DFT results

Q: What does PBEsol, fully quasi-harmonic give for Li6Mg4O7 in R-3m?
A: The mean linear thermal expansion at 300 K in the full quasi-harmonic approximation by PBEsol is 17.3 10⁻⁶/K.

Q: What does r2SCAN+rVV10 give for Na2MgSe2 in Pbcn?
A: The net magnetic moment is 0.00 μB per atom.

Q: What does DFT-r2SCAN give for Mg3Ti6C2N7 in I4_1/a?
A: The computed band gap is 0.00 eV.

Task: estimate the r2SCAN+U+rVV10 result for LiMnPO4·6H2O in R3.
Answer: formation energy -1.46 eV per atom

Task: estimate the DFT-r2SCAN result for SrMnSbAs in Pnma.
Answer: volume 25.8 Å³ per atom

Q: What does r2SCAN+U give for Mn2V3O8 in C2/m?
A: The density is 4.55 g/cm³ and the energy above competing phases is 26 meV/atom.

Task: estimate the r2SCAN+rVV10 result for KSrHgSb in F-43m.
Answer: volume 32.4 Å³ per atom

Task: estimate the DFT-r2SCAN result for Sr2Ca3N6 in C2/m (no spin).
Answer: formation energy -0.71 eV per atom